First-principles data

Ir$_{4}$InY$_{3}$O$_{14}$ in R-3m was studied in SevenNet-l3i5 (machine-learned potential), where its bulk modulus equals 191 GPa.